First-principles data

| compound | space group | case | theory | net magnetization [μB/atom] |
|---|---|---|---|---|
| MnFePd6 | Fm-3m | +3% biaxial strain in the (001) plane | PBEsol | 1.11 |
| ordered Ba<sub>0.5</sub>Sr<sub>0.5</sub>VO<sub>3</sub> | P-6m2, hexagonal | ferromagnetic | r2SCAN | 0.01 |
| MnFePtCo<sub>5</sub> intermetallic | Pmmm, orthorhombic | - | LDA | 1.20 |
| FePt<sub>2</sub>Ni intermetallic | Cmmm, orthorhombic | -1% (001) biaxial strain | PBEsol | 0.00 |